ferroelectric orthorhombic HfO2, nearest-neighbor C_O–C_O pair, charge -1, spin 1/2, on the O site with 4 Hf at a mean 2.18 Å and the O site with 4 Hf at a mean 2.18 Å, about C1 symmetry, nucleus: Hf with 6 O at 2.05 to 2.27 Å and 1 C at 2.33 Å, 3.56 Å from the atom with the most spin by r2SCAN on HSE06 geometries (remark: the electron may be partly the host's own) => atomic spin population (Voronoi partitioning) 0.054 electrons
Si, nearest-neighbor S_Si–F_i pair, charge 0, spin 1/2, about Cs symmetry, nucleus: Si with 4 Si at 2.36 to 2.37 Å, 5.88 Å from the atom with the most spin, mean of 2 alike by r2SCAN on HSE06 geometries (remark: probably depends on the cell's size; sensitive to the k-mesh) => atomic spin population (Voronoi partitioning) 0.007 electrons
GaAs, point defect Sn_As, charge 0, spin 1/2, about C1 symmetry, nucleus: As with 4 Ga at 2.45 to 2.48 Å, 3.98 Å from the atom with the most spin by DD-PBE0 on HSE06 geometries (remark: probably depends on the cell's size; sensitive to the k-mesh) => atomic spin population (Voronoi partitioning) 0.047 electrons
rutile SnO2 [P42/mnm], Hg on Sn's site, charge +1, spin 1/2, about C2h symmetry, nucleus: Hg with 6 O at 2.04 to 2.21 Å, part of the defect, 2.21 Å from the atom with the most spin by r2SCAN on HSE06 geometries => atomic spin population (Voronoi partitioning) 0.170 electrons
hexagonal La2O3 [#164], point defect Ni_La, charge -2, spin 1/2, about C1 symmetry, nucleus: La with 7 O at 2.37 to 2.72 Å and 1 Ni at 3.02 Å, 3.02 Å from the atom with the most spin by PBEsol on HSE06 geometries => atomic spin population (Voronoi partitioning) -0.008 electrons
C-type Y2O3, nearest-neighbor N_O–H_i pair, charge -1, spin 1/2, about C1 symmetry, nucleus: Y with 6 O at 2.24 to 2.39 Å, 3.78 Å from the atom with the most spin by r2SCAN on HSE06 geometries (remark: this charge is never the stable one) => atomic spin population (Voronoi partitioning) 0.139 electrons
diamond-cubic Ge [Fd-3m], In on Ge's site next to N on Ge's site, at the measured lattice, charge -1, spin 1/2, about C3v symmetry, nucleus: Ge with 4 Ge at 2.45 to 2.46 Å, 9.72 Å from the atom with the most spin, mean of 3 alike by DD-PBE0 on HSE06 geometries (remark: the cell is far too small for this state; sensitive to the k-mesh) => atomic spin population (Voronoi partitioning) 0.005 electrons
4H-SiC [P63mc], Sc on Si's site next to interstitial O, 4H polytype, charge 0, spin 1/2, on the quasi-cubic site of Si, about Cs symmetry, nucleus: Sc with 1 O at 2.03 Å and 5 C at 2.08 to 2.77 Å, part of the defect, 2.42 Å from the atom with the most spin by DD-PBE0 on HSE06 geometries => atomic spin population (Voronoi partitioning) 0.075 electrons
monoclinic ZrO2 [P21/c], Ga on Zr's site next to Sc on Zr's site, charge -1, spin 1/2, about C1 symmetry, nucleus: Sc with 7 O at 2.06 to 2.29 Å, part of the defect, 2.29 Å from the atom with the most spin by DD-PBE0 on HSE06 geometries (remark: this charge is never the stable one) => atomic spin population (Voronoi partitioning) -0.008 electrons
wurtzite GaN [P63mc], Be on Ga's site next to a vacancy of Ga, charge -1, spin 3/2, about C1 symmetry, nucleus: Ga with 4 N at 1.93 to 1.95 Å, 3.93 Å from the atom with the most spin by DD-PBE0 on HSE06 geometries => atomic spin population (Voronoi partitioning) -0.003 electrons
α-Al2O3, nearest-neighbor Hf_Al–La_Al pair, charge 0, spin 1/2, about C3 symmetry, nucleus: La with 9 O at 2.16 to 2.98 Å, part of the defect, 3.0 Å from the atom with the most spin by PBEsol on HSE06 geometries => atomic spin population (Voronoi partitioning) 0.183 electrons
β-Ga2O3, nearest-neighbor F_O–Zn_Ga pair, charge +1, spin 1/2, on the Ga site with 4 O at a mean 1.84 Å and the O site with 3 Ga at a mean 1.91 Å, about C1 symmetry, nucleus: Zn with 3 O at 1.86 to 1.96 Å and 1 F at 2.02 Å, part of the defect, 1.96 Å from the atom with the most spin by HSE => atomic spin population (Voronoi partitioning) 0.002 electrons, local s-channel spin population (PAW-sphere projection) -0.003 electrons, site-projected net spin of p character (PAW sphere) -0.005 electrons, d contribution to the site's PAW-sphere spin magnetisation 0.009 electrons
wurtzite ZnO [P63mc], Pt on Zn's site, charge -1, spin 1/2, about Cs symmetry, nucleus: Zn with 4 O at 1.98 to 1.99 Å, 2.85 Å from the atom with the most spin, mean of 2 alike by DD-PBE0 on HSE06 geometries => atomic spin population (Voronoi partitioning) 0.026 electrons
beta-Si3N4, nearest-neighbor Hf_Si–O_N pair, charge 0, spin 1/2, on the N site with 3 Si at a mean 1.73 Å, about Cs symmetry, nucleus: Si with 4 N at 1.73 to 1.74 Å, 4.64 Å from the atom with the most spin by r2SCAN on HSE06 geometries (remark: this charge is never the stable one) => atomic spin population (Voronoi partitioning) 0.015 electrons
Si2N2O [Cmc21], B on Si's site next to P on Si's site, charge -1, spin 1/2, about C1 symmetry, nucleus: Si with 1 O at 1.63 Å and 3 N at 1.71 to 1.74 Å, 3.16 Å from the atom with the most spin by PBEsol on HSE06 geometries (remark: this charge is never the stable one) => atomic spin population (Voronoi partitioning) 0.023 electrons
ordered Hf0.5Zr0.5O2 [#7], nearest-neighbor C_O–Ti_Hf pair, polar orthorhombic phase, Hf and Zr in alternate (001) planes, charge +1, spin 1/2, on the O site with 2 Hf and 1 Zr at a mean 2.11 Å, about C1 symmetry, nucleus: Zr with 6 O at 2.03 to 2.28 Å and 1 C at 2.59 Å, 2.59 Å from the atom with the most spin by PBEsol on HSE06 geometries (remark: this charge is never the stable one) => atomic spin population (Voronoi partitioning) 0.088 electrons
alpha-quartz SiO2 [#154], nearest-neighbor Zr_Si–Cu_i pair, charge 0, spin 1/2, about C1 symmetry, nucleus: Zr with 4 O at 1.93 to 2.00 Å and 1 Cu at 2.61 Å, part of the defect, 2.61 Å from the atom with the most spin by HSE (remark: this charge is never the stable one) => atomic spin population (Voronoi partitioning) 0.227 electrons, local s-channel spin population (PAW-sphere projection) 0.033 electrons, site-projected net spin of p character (PAW sphere) 0.005 electrons, d contribution to the site's PAW-sphere spin magnetisation 0.127 electrons, f-orbital spin population in the atom's PAW sphere 0.002 electrons
zinc-blende SiGe [F-43m], Pd on Si's site, an ordered alloy, charge +1, spin 1/2, about C3v symmetry, nucleus: Ge with 3 Si at 2.39 to 2.42 Å and 1 Pd at 2.45 Å, 4.06 Å from the atom with the most spin, mean of 3 alike by DD-PBE0 on HSE06 geometries (remark: sensitive to the k-mesh) => atomic spin population (Voronoi partitioning) 0.035 electrons
zinc-blende GaP [F-43m], Si on Ga's site next to a vacancy of P, charge -1, spin 1/2, about C1 symmetry, nucleus: P with 4 Ga at 2.35 to 2.41 Å, 2.41 Å from the atom with the most spin by PBEsol on HSE06 geometries (remark: a lower, rearranged state exists) => atomic spin population (Voronoi partitioning) 0.068 electrons
rutile (TiO2), point defect Tc_Ti, charge -2, spin 3/2, about Cs symmetry, nucleus: Tc with 6 O at 1.97 to 2.06 Å, part of the defect and with the most spin by HSE (remark: this charge is never the stable one) => atomic spin population (Voronoi partitioning) 1.691 electrons, local s-channel spin population (PAW-sphere projection) 0.007 electrons, site-projected net spin of p character (PAW sphere) 0.005 electrons, d contribution to the site's PAW-sphere spin magnetisation 1.609 electrons, f-orbital spin population in the atom's PAW sphere 0.002 electrons
MgO, point defect Os_Mg, charge -1, spin 1/2, about D4h symmetry, nucleus: Os with 6 O at 2.19 to 2.43 Å, part of the defect and with the most spin by HSE => atomic spin population (Voronoi partitioning) 0.716 electrons, local s-channel spin population (PAW-sphere projection) 0.183 electrons, site-projected net spin of p character (PAW sphere) 0.003 electrons, d contribution to the site's PAW-sphere spin magnetisation 0.654 electrons, f-orbital spin population in the atom's PAW sphere -0.003 electrons